Calculated properties

We ran r²SCAN on Ca2 Cu1 Zn5 (space group Cmcm) and found that its Im ε_inter at ħω = 3 eV is 5.6 and its Im ε_inter at ħω = 5 eV is 3.9.